Calculated properties

According to DFT-r2SCAN, an O atom (bonded to 2 In, 1 Ga and 1 Zn; 3.44 Å from the defect) at an O vacancy holding one H (charge +1; as H on metal; the missing O was bonded to 2 Ga and 1 Zn; nearest metals Ga at 1.9 Å, Zn at 2.4 Å, Ga at 2.9 Å, Ga at 3.0 Å and In at 3.5 Å) in non-crystalline InGaZnO₄ (remark: not checked against measurements; a learned potential made the glass; without the cell's charged background, about 0.2 eV higher per unit of positive charge; with the core hole its sign may differ) has an O 1s binding energy shift without final-state effects, relative to the O average in the defect-free film of 0.12 eV and an initial-state O 1s core-level binding energy shift relative to the same atom in the defect-free structure of -0.12 eV.